{"compound": "SrMnAs", "space_group": "P4/nmm", "system": "at 4.5 GPa", "method": "BLYP", "volume [Å³ per atom]": 21.9}
{"compound": "monoclinic C4H7BrClNS2", "space_group": "Cc, no. 9", "system": "at a pressure of 2 GPa", "method": "TASK", "calculated smallest direct gap [eV]": 2.953}
{"compound": "rhombohedral MgCdZn2O4", "space_group": "R3m, no. 160", "system": "+3% biaxial strain parallel to (11-20)", "method": "r2SCAN", "volume [Å³ per atom]": 13.3}
{"compound": "triclinic C24H15F6O8AsS8", "space_group": "P-1, no. 2", "method": "rVV10", "volume [Å³ per atom]": 11.4}
{"compound": "β-brass (CuZn)", "space_group": "Pm-3m, no. 221", "system": "+1.5% biaxial strain parallel to (111)", "method": "r2SCAN", "lowest optical phonon at the zone centre (negative if imaginary) [cm⁻¹]": 189.3}
{"compound": "SbSeBr", "space_group": "P63mc", "method": "LDA", "formation energy [eV per atom]": -0.55}
{"compound": "orthorhombic Cd2Pb3Sn3S8", "space_group": "Pmm2, no. 25", "system": "+0.5% [100] uniaxial strain", "method": "r2SCAN", "lattice constant a [Å]": 4.107, "lattice constant b [Å]": 11.61, "lattice constant c [Å]": 8.205, "density [g/cm³]": 6.196, "mean distance to the nearest neighbour [Å]": 2.816, "shortest distance from Sn to its first shell of neighbours [Å]": 2.791}
{"compound": "Ni5CuGe2", "space_group": "R-3m", "method": "r2SCAN", "formation energy [eV per atom]": -0.17}
{"compound": "L12 AuCu3", "space_group": "Pm-3m, no. 221", "method": "optB86b-vdW", "density of states within about 0.2 eV of the Fermi level [states/eV per atom]": 0.297, "mean Fermi velocity [10⁵ m/s]": 8.634}
{"compound": "monoclinic HfZr2PtS8", "space_group": "P2/m, no. 10", "method": "rev-vdW-DF2", "volume [Å³ per atom]": 21.1}
{"compound": "CdPb5S2Se4", "space_group": "P1", "method": "PET-MAD-S 1.6 (machine-learned potential)", "lowest optical phonon at the zone centre (negative if imaginary) [cm⁻¹]": 35.66}
{"compound": "Pd7Ni", "space_group": "Fm-3m", "system": "no spin", "method": "mBEEF", "density of states within about 0.4 eV of the Fermi level [states/eV per atom]": 1.758}
{"compound": "monoclinic CBr3F3Ge", "space_group": "C2/m, no. 12", "method": "HSE06+D3", "mean distance from the Br site to its first shell of neighbours [Å]": 2.268}
{"compound": "cubic Ru11Si5", "space_group": "Pm-3m, no. 221", "method": "PBEsol+SOC", "density of states within about 0.4 eV of the Fermi level [states/eV per atom]": 0.887, "largest spin moment on one atom [μB]": 0.695, "largest orbital moment on one atom, in size [μB]": 0.033}
{"compound": "Ni5Cu7", "space_group": "P3m1", "system": "+1.2% biaxial strain in the (0001) plane", "method": "PBEsol", "density of states within about 0.4 eV of the Fermi level [states/eV per atom]": 0.957, "spin polarisation near the Fermi level [%]": -34.28, "largest spin moment on one atom [μB]": 0.456, "energy relative to the unstrained cell [meV/atom]": 3.477, "mean in-plane stress, positive in tension [GPa]": 4.319}
{"compound": "tetragonal AgIn4AlSe8", "space_group": "P-42m, no. 111", "method": "PBEsol+D3(BJ)", "calculated smallest direct gap [eV]": 0.507}
{"compound": "orthorhombic Pb2In2O5", "space_group": "Immm, no. 71", "method": "PBEsol", "volume [Å³ per atom]": 24.2}
{"compound": "tetragonal CoNi4", "space_group": "I4/mmm, no. 139", "method": "PBEsol", "lowest optical phonon at the zone centre (negative if imaginary) [cm⁻¹]": 134.8}
{"compound": "orthorhombic Cu2MnSiSe4", "space_group": "Pmn2_1, no. 31", "method": "HSE06", "calculated band gap [eV]": 1.78}
{"compound": "rhombohedral Pt2AgCu4", "space_group": "R3m, no. 160", "method": "SevenNet-0 (machine-learned potential)", "remark": "without LO-TO splitting", "highest zone-center phonon frequency [cm⁻¹]": 267}
{"compound": "monoclinic HfSiGe2O8", "space_group": "C2/m, no. 12", "method": "PBEsol", "mean electron effective mass [electron masses]": 0.34}
{"compound": "trigonal ordered In0.5Al0.5N", "space_group": "P3m1, no. 156", "method": "SCAN", "mean electron effective mass [electron masses]": 0.17}
{"compound": "h-BN", "space_group": "P63/mmc", "system": "+0.5% uniaxial strain along [1-100]", "method": "r²SCAN+rVV10", "remark": "doubtful", "hole mass (harmonic mean over directions) [m_e]": 1.008}
{"compound": "In2Al4As5P", "space_group": "P3m1", "method": "r2SCAN", "mean electron effective mass [electron masses]": 0.40}